DFT results

TmMgS2 (Fd-3m) / r²SCAN / width of the hyperbolic range of photon energy: 0.00 eV / chroma C*: 6 / lightness L*: 45 / redness a*: -3 / yellowness b*: 5 / least plasma energy over polarisations: 3.74 eV